Simulation summary

Calculations on the reaction CH3C(O)2CHC(CH3)O* → CH3C(O)2CHC(CH2)O* + H* on Ru(10-11) with RPBE//rev-vdW-DF2 (remark: not checked against measurements) yield a ΔEr (each adsorbed species calculated separately) of -0.44 eV. Calculations on C2H5(a) → CH3CH(a) + H(a) on the Mo(111) facet with rev-vdW-DF2 (remark: not checked against measurements) yield a ΔEr (each adsorbed species calculated separately) of -0.02 eV.